Q: What does r2SCAN with the RPA's correction give for a neutral O vacancy in MgHfO3 [R3c]?
A: The energy of a vacancy of the most electronegative element with the RPA's correction is 7.32 eV.

Q: What does r2SCAN with the RPA's correction give for a neutral vacant N site (VN) in MgHf5N6 [C2/m]?
A: The energy of a vacancy of the most electronegative element with the RPA's correction is 3.89 eV.